N on O's site in amorphous Ga-Zn oxide (Ga:Zn = 2:1), at an O site originally bonded to Ga at 1.89 Å, Ga at 1.93 Å, Ga at 1.96 Å
functional: HISS
remark: a learned potential made the glass; not checked against measurements, and a related check on crystals missed; a single hole may be bound too weakly; one site in one model; includes a lasting rearrangement of the glass
(0/+1) CTL below the CBM: 1.96 eV
(-1/0) CTL below the CBM: 2.01 eV
(0/+1) CTL above the VBM: 1.74 eV
(-1/0) CTL above the VBM: 1.69 eV

Si$_{0.5}$Ge$_{0.5}$(100)-(2×1) surface, each dimer atom capped by one H, etch step (*Ge)(*GeH)(*Si)SiH + H2O(g) + H2O(g) → (*Ge)(*GeH)(*Si)Si(OH) + H2(g) + H2O(g) (H2O replacing H, with a second H2O as the proton's relay), one Si at the site coordinated before the step to H at 1.49 Å, Si at 2.36 Å and Ge at 2.40 and 2.45 Å, 1.22 nm² simulation cell
functional: RPBE//r2SCAN+rVV10
remark: r2SCAN+rVV10 missed its lab check on barriers; one random arrangement of the alloy
E$_{a}$ from the adsorbed state: 1.18 eV
energy of the transition state relative to the isolated reactants: 1.30 eV
reverse barrier from the adsorbed products: 1.62 eV
overall energy barrier, desorption included (largest energy rise from any state to any later state): 1.30 eV

CF$_{3}$ on the 2×1 reconstructed Si(100) surface terminated by one Cl per dimer atom, not dissociated, surface concentration 0.85E14 cm-2
functional: rev-vdW-DF2//r2SCAN+rVV10
remark: not checked against measurements; a bond of the surface opens
E$_{ad}$ (negative values indicate attraction to the surface): -0.43 eV

beta-Si$_{3}$N$_{4}$, oxygen interstitial, direction-averaged, defect charge -2, carrier-phonon scattering not included
functional: r2SCAN + T-matrix and Boltzmann transport
remark: this method missed its lab check on dopants that give free carriers; the defect's scattering is probably a little low; this method makes the pure crystal's conductivity far too high; a defect's relative effect may be much too large
defect concentration for a 10% reduction in lattice thermal conductivity at 300 K: 8.4e+18 cm^-3
defect concentration for a 50% reduction in lattice thermal conductivity at 300 K: 1.4e+20 cm^-3

the gas-phase dissociation RhF2Cl → RhFCl + F
functional: PBE0-D3(BJ)//ωB97X-D3(BJ)
remark: not checked against measurements
bond dissociation energy (BDE) at 0 K: 2.87 eV

dissociative electron attachment to gas-phase SO$_{2}$F yielding F⁻ and SO$_{2}$
functional: ωB97M-V//ωB97X-D3(BJ)
remark: not checked against measurements
minimum energy thermochemically required for the reaction at 0 K: -1.56 eV

amorphous Ga-Zn oxide (Ga:Zn = 5:1), O atom (bonded to 3 Ga; 3.39 Å from the defect) (the higher in coupling of 2 such) at an O vacancy (charge +2; the missing O was bonded to 2 Ga and 1 Zn; nearest metals Ga at 2.0 Å, Zn at 2.4 Å, Ga at 2.9 Å, Ga at 3.0 Å and Ga at 3.1 Å)
functional: r2SCAN
remark: such values missed their lab check; a learned potential made the glass; includes a lasting rearrangement of the glass
electric quadrupole coupling constant C_Q of the O-17 nucleus: 5.99 MHz
η (EFG): 0.34

gas-phase addition pathway from MoO$_{2}$I$_{2}$ + SiH$_{4}$ to Mo(SiH$_{3}$O)(OH)I$_{2}$
functional: transition-state theory with Eckart tunneling on ωB97M-V//ωB97X-D3(BJ)
remark: not checked against measurements; needs a change of spin, so may be far slower; may be far slower at low pressure; a path in another spin may be far faster
log10 of the high-pressure-limit rate constant (cm³ molecule⁻¹ s⁻¹) for the singlet pathway at 100 °C: -39.2
log10 of the high-pressure-limit rate constant (cm³ molecule⁻¹ s⁻¹) for the singlet pathway at 200 °C: -34.0
log10 of the high-pressure-limit rate constant (cm³ molecule⁻¹ s⁻¹) for the singlet pathway at 300 °C: -30.4
log10 of the high-pressure-limit rate constant (cm³ molecule⁻¹ s⁻¹) for the singlet pathway at 400 °C: -27.9

electron-induced cleavage of a free Mo(C$_{2}$H$_{4}$)(CO) molecule into neutral Mo(CO), the C$_{2}$H$_{4}$⁺ fragment ion and 2 outgoing electrons
functional: ωB97M-V//ωB97X-D3(BJ)
remark: not checked against measurements; a ground state's spin is unsure
minimum energy thermochemically required for the reaction at 0 K: 11.75 eV

Pca2₁ Hf$_{0.5}$Zr$_{0.5}$O$_{2}$ with an uncompensated oxygen-vacancy concentration of 3.12% of the O sublattice, biaxially strained (+2%) (111) film, one Hf$_{16}$Zr$_{16}$O$_{62}$ special quasi-random supercell, monodomain state, direction 1 the long axis and direction 3 the polar axis, with P measured from fluorite
functional: LDA
remark: not checked against measurements
stiffness matrix element C44: 84 GPa
stiffness matrix element C55: 83 GPa
stiffness matrix element C66: 122 GPa

Mo_4 on graphene, lowest-energy geometry found, no chemical reaction with the support
functional: r2SCAN+rVV10
remark: this method missed its lab check; the program warned about an electronic state
energy to remove one atom from the cluster as an isolated adatom: 3.59 eV

HfO$_{2}$ in Pca2$_{1}$, #29, interstitial silicon diffusion, path: the lowest for long-range travel along one line, charge +4
functional: HSE06
remark: a rival form or path lies close; not checked against measurements
ΔP$_{min}$, lowest principal value of the transition-state elastic dipole tensor less the orientational average of the ground-state one (P > 0 for expansion): -18.9 eV
intermediate principal value of the saddle-point elastic dipole tensor relative to the orientation-averaged ground state (positive = expansive): -4.6 eV
largest principal value of the saddle-point elastic dipole tensor relative to the orientationally averaged ground-state dipole tensor (positive for lattice expansion): 13.0 eV

the reaction Al(Me-amd)* → Al* + Me-amd* on Al/Sc-terminated Al3Sc(111), Me-amd: N,N'-dimethylacetamidinate
functional: harmonic transition-state theory on optB88-vdW//rev-vdW-DF2
remark: the same calculation in rev-vdW-DF2 missed its lab check on barriers
log10(k$_{f}$/s⁻¹) at 200 °C: 8.0
log10(k$_{f}$/s⁻¹) at 300 °C: 8.8
log10(k$_{f}$/s⁻¹) at 400 °C: 9.4
log10 of the site-normalized backward rate constant in s⁻¹ at unit coverages, 300 °C: 7.9

gaseous MoF5
functional: ωB97M-V//PBE0-D3(BJ)
ground-state spin multiplicity: 2

gaseous Ni(C6H14PSe2)2 (C6H14PSe2 has SMILES CC(C)P(=[Se])([Se-])C(C)C), from the crystal with space group P21/c, 2 formula units per primitive cell
functional: rev-vdW-DF2
permanent electric dipole moment (μ): 0.00 D
lowest normal-mode frequency (harmonic): 4 cm^-1
mean Ni–Se bond distance: 2.358 Å

(101)-oriented SiO$_{2}$ in the alpha-cristobalite phase with 4.9 surface F atoms per nm², etch step (*O)2SiF2 + COF2(g) → (*O)SiF3 + *OCOF (COF2 breaking the Si-O back bond; once the site has reacted with 1 HF), cell area 1.63 nm²
functional: HSE06-D3(BJ)//r2SCAN+rVV10 with a CCSD(T) cluster correction
remark: r2SCAN+rVV10 missed its lab check on barriers
E$_{a}$ (from the adsorbed state): 2.17 eV
E(TS) − E(separated reactants): 1.95 eV
E$_{a}$,rev: 2.05 eV
effective barrier (largest energy rise from an earlier to a later state along the pathway): 2.17 eV

bilayer of α-In2Se3 (fourfold side down) on α-In2Se3 (fourfold side up) midway between AcBbA BcCaB and AcBbA CaAbC stacking, strain: -4% biaxial, stacking order: bottom → top, anions: uppercase
functional: optB86b-vdW
remark: not checked against measurements; a layer's own planes slip at some shifts, so it may keep its form only by symmetry; sensitive to the choice of valence shells
E$_{rel}$ w.r.t. AcBbA BcCaB stacking: 16.12 meV per unit cell
vertical distance between the nearest atomic planes of adjacent layers: 3.207 Å

gaseous W(NH2)3⁺, triplet, cation of: triamidotungsten
functional: ωB97X-D3(BJ)
remark: a ground state's spin is unsure
stockholder (Hirshfeld) charge on W: 0.81 e
lowest charge on any coordinated NH2 group from Hirshfeld population analysis: 0.04 e
most positive Hirshfeld (stockholder) charge on any NH₂ ligand: 0.08 e
Hirshfeld spin density on W: 1.85
lowest spin population on any coordinated NH2 group from Hirshfeld analysis: 0.03
highest Hirshfeld fragment spin population among the amido ligands: 0.08

chlorinated α-Al$_{2}$O$_{3}$(0001) surface with 5.1 terminal Cl/nm² and 5.1 bridging OH/nm², etch step *AlCl + *OH + HF(g) + HF(g) → *AlCl-F + HF(g) + H2O(g) (HF turning OH into H2O, with a second HF as the proton's relay), cell area 1.37 nm²
functional: HSE06-D3(BJ)//r2SCAN+rVV10
E$_{LUMO}$ of the reacted slab (E$_{vac}$ = 0, any gas product removed): -2.63 eV

atomic F adsorbed on Mo(321) precovered with 7.2 F per nm², 1.11 nm² cell
functional: r2SCAN+rVV10//rev-vdW-DF2
remark: the same calculation in rev-vdW-DF2 missed its lab check on clean surfaces
adsorption energy, with more negative values meaning stronger binding: -5.17 eV
coverage-induced change in adsorption energy from the clean surface (positive if weaker): 0.64 eV

interstitial O$_{2}$ in a-Ga$_{2}$O$_{3}$, site: beside a void, form at q = 0: triplet O$_{2}$, metal bonds: none on either O
functional: HSE06 (relaxed in HSE06)
remark: a learned potential made the glass; not checked against measurements, and a related check on crystals missed; one site in one model
effective correlation energy U: 0.36 eV

shorted FeCAP made of (001)-oriented Pca21 Hf$_{0.5}$Zr$_{0.5}$O$_{2}$ and W(110) electrodes, 8 cation planes thick, ordered alloy, bcc W strained to fit the film, abrupt single-domain model, polarization counted from cubic fluorite, with W in place of all the outermost cations and 1 O added for each outermost cation at its top interface, polarized away from the top interface, planes counted from the interface that the polarization points away from
functional: r2SCAN+rVV10
remark: not checked against measurements; the film became distorted at an interface
average Bader charge of the cations in cation plane 7: 2.66 e
average Bader charge of the cations in cation plane 8: 2.31 e

amorphous mixed oxide of indium, gallium and zinc in the atomic proportions 5:1:3, O atom (bonded to 2 In and 1 Ga; 3.61 Å from the defect) at an O vacancy holding one H (charge -1; as H on metal; the missing O was bonded to 1 Ga and 2 Zn; nearest metals Zn at 2.0 Å, Zn at 2.0 Å, Ga at 2.1 Å, In at 2.6 Å and Ga at 3.3 Å)
functional: r2SCAN
remark: such values missed their lab check; a learned potential made the glass; metals trap two of the electrons, and in HSE06 such forms are almost never as stable as charge +1
electric quadrupole coupling constant C_Q of the O-17 nucleus: 4.03 MHz
η (EFG): 0.79

SnO$_{2}$ (tetragonal, P42/mnm) with 3.12% W occupancy of the Sn site (8.6×10²⁰ cm⁻³), periodic dopants in charge state q = 0, undoped lattice parameters from r2SCAN, w/o SOC
functional: r2SCAN
remark: not checked against measurements
cell volume times rms matrix element of the dopant potential between conduction states separated by 0.66 Å⁻¹ and lying 1.28 eV from the band edge: 41 eV Å³

amorphous mixed oxide of indium, gallium and zinc in the atomic proportions 4:1:1, O atom (bonded to 2 In, 1 Ga and 1 Zn; 3.37 Å from the defect) at interstitial H (charge -1; as a hydroxyl; nearest metals In at 2.4 Å, Zn at 2.6 Å, In at 2.8 Å, In at 2.8 Å and In at 3.1 Å)
functional: HSE06 on r2SCAN geometries
remark: such values missed their lab check; a learned potential made the glass; metals trap two of the electrons, and in HSE06 such forms are almost never as stable as charge +1; includes a lasting rearrangement of the glass
electric quadrupole coupling constant C_Q of the O-17 nucleus: 2.86 MHz

amorphous indium gallium oxide with an atomic In:Ga ratio of 1:5, O atom (neighbours Ga at 1.82 Å (which has 4 O), Ga at 1.93 Å (6 O), Ga at 1.98 Å (4 O); 2.76 Å from the defect) at interstitial H (charge -1; as H on metal; nearest metals Ga at 1.7 Å, In at 2.0 Å, Ga at 3.1 Å, Ga at 3.2 Å and Ga at 3.2 Å)
functional: r2SCAN
remark: such values missed their lab check; a learned potential made the glass; usually not the lowest form at this charge; includes a lasting rearrangement of the glass
electric quadrupole coupling constant C_Q of the O-17 nucleus: 4.85 MHz
η (EFG): 0.29

HCOO* on Rh(111), supercell area of 1.01 nm²
functional: rev-vdW-DF2
Ē_f per adsorbate (θ = 8.9 nm⁻², zero of energy: H$_{2}$O(g), CH$_{4}$(g), H$_{2}$(g)): 1.50 eV
Ē_f per adsorbate (θ = 9.9 nm⁻², zero of energy: H$_{2}$O(g), CH$_{4}$(g), H$_{2}$(g)): 1.81 eV

gaseous SiBr(NMe2)3, name: bromotris(dimethylamino)silane
functional: binary-encounter-Bethe (BEB) theory on Hartree-Fock orbitals with an ωB97M-V threshold
remark: not checked against measurements
maximum of the total ionization cross section σ$_{ion}$(E) for electron collisions: 29.8 Å²
electron energy at the peak of the ionisation cross section: 74 eV

gaseous La(OMe)2⁺, singlet, cation of: dimethoxolanthanum
functional: ωB97X-D3(BJ)
La–O distance (center to ligand): 2.086 Å
θ_O-La-O: 109 °

YF$_{3}$(010) surface, reaction Y* + 3 F* + 3 Hhfac(g) → Y vacancy + Y(hfac)3(g) + 3 HF(g) at a top Y atom (originally bonded to 8 F), 1.66 nm² supercell
functional: HSE06-D3(BJ)//r2SCAN+rVV10
remark: r2SCAN+rVV10 missed its lab check on which materials etch
overall reaction energy per atom removed: 4.10 eV

InGaZnO4 in P2/m, vacancy of O next to interstitial H, with its cations ordered, on the O site with 3 In + 1 Zn neighbours at a mean 2.12 Å, net spin 1 μB at charge +2 and 0 μB at charge +1, in a metastable form at charge +1
functional: HISS + one-dimensional multiphonon theory with HSE06 coupling
remark: one charge is never the lowest (negative U); the pair isn't bound at some charges; one vibration describes it poorly; from an extrapolated curve; near or past the s-wave limit, so it only shows fast capture; such values missed their lab check badly, and real capture can be far faster
direct NMP electron capture cross section, 300 K, charge state +2: 1.5e-11 cm²

SiH3SiHSiH3 adsorbed on Si-terminated TaSi2(10-12)
functional: optB88-vdW//rev-vdW-DF2
remark: the same calculation in rev-vdW-DF2 missed its lab check; an adsorbate has partly split; some starts fell apart, so it may be short-lived
ΔE$_{f}$ [SiH$_{4}$(g)/H$_{2}$(g) reference]: -1.21 eV